Calculated properties

Within r2SCAN+rVV10, an isolated W adatom on the clean p(2×2) buckled-dimer Si(100) surface (unreacted with the surface) (remark: this method missed its lab check; may include a change of the surface itself) is found to have an adsorption energy relative to the isolated gas-phase atom (positive = exothermic) of 5.69 eV.

a single Mo adatom on uncoated TiN(100) (unreacted with the surface) was studied in DFT-PBEsol (remark: the same calculation in r2SCAN+rVV10 missed its lab check), where its adsorption energy relative to the isolated gas-phase atom (positive = exothermic) equals 2.89 eV.

Within r2SCAN+rVV10, a single Au adatom on monolayer MoS2 (unreacted with the surface) (remark: this method missed its lab check) is found to have an adsorption energy relative to the isolated gas-phase atom (positive = exothermic) of 1.04 eV.

a single Al adatom on θ-TaN(0001), with a full layer of NH in the places of the next N (unreacted with the surface) was studied in r2SCAN+rVV10 (remark: this method missed its lab check; the program warned about an electronic state; the slab's magnetism may be an artefact; an idealized termination), where its adsorption energy relative to the isolated gas-phase atom (positive = exothermic) equals 4.00 eV.

Within HSE06+D3(BJ)//r2SCAN+rVV10, a single Ta adatom on α-cristobalite SiO2(101) with 4.9 F per nm² (unreacted with the surface) (remark: the same calculation in r2SCAN+rVV10 missed its lab check; rests on an intact structure that is metastable against reacting with the surface) is found to have an adsorption energy relative to the isolated gas-phase atom (positive = exothermic) of 0.39 eV.